Calculations on Sb substituting for Se (next to 3 Hg and 1 Zn) in HgZnSe2 (P3m1) (1 in 16) with DFT (r2SCAN) (remark: doubtful: the moment doesn't fit the electron count, so bands are partly filled on this k-mesh) yield a total magnetization of the cell of 0.654 Bohr magnetons and a highest spin magnetic moment among all atomic sites of 0.128 Bohr magnetons. With DFT (r2SCAN), we obtain for Al substituting for Zn in wurtzite ZnS (P63mc) (1 in 18) (remark: doubtful) a total magnetization of the cell of 0.495 Bohr magnetons and a highest spin magnetic moment among all atomic sites of 0.016 Bohr magnetons. Calculations on S substituting for Cl in Mg2PCl (P-6m2) (on 1 of 8 sublattice sites) with hybrid DFT (HSE06) (remark: doubtful) yield a total magnetization of the cell of 0.000 Bohr magnetons and a highest spin magnetic moment among all atomic sites of 0.000 Bohr magnetons. With DFT (PBE), we obtain for Nb substituting for Ti (6-fold site) in hafnium titanate (Cm) (25% Nb-doped) a total magnetization of the cell of 1 Bohr magnetons and a highest spin magnetic moment among all atomic sites of 0.299 Bohr magnetons.